DFT results

orthorhombic F3 Fe1 Tl1 in Cmmm, #65; r²SCAN+U; mean atomic spin moment of iron including its induced spin density 4 μ_B
monoclinic In1 Mn1 Se3 Ti1 in P2_1/m, #11; DFT (r2SCAN) (remark: With all its spins parallel, the crystal lies 27 meV per spin above this order in r2SCAN, which is far less than in the model. So its spins don't follow the model, and none of these values can be relied on); mean atomic spin moment of manganese including its induced spin density 4.54 μ_B; mean atomic spin moment of titanium including its induced spin density 0.77 μ_B
tetragonal Ba2 Cu1 O6 Te1 in I4/mmm, #139; r²SCAN+U; mean atomic spin moment of copper including its induced spin density 1 μ_B
monoclinic Cr1 Li4 O6 Sn1 in C2, #5; r²SCAN+U; mean atomic spin moment of chromium including its induced spin density 2 μ_B
monoclinic Cd1 Cl6 Ir1 in C2, #5; DFT (r2SCAN); mean atomic spin moment of iridium including its induced spin density 0.99 μ_B
cubic Ba2 In1 O6 Os1 in Fm-3m, #225; DFT (r2SCAN); mean atomic spin moment of osmium including its induced spin density 2.92 μ_B
tetragonal Fe2 Ge2 Pr1 in I4/mmm, #139; DFT (r2SCAN); mean atomic spin moment of iron including its induced spin density 2.68 μ_B
monoclinic Al1 Ca2 O5 Ti1 in Cc, #9; r²SCAN+U; mean atomic spin moment of titanium including its induced spin density 1 μ_B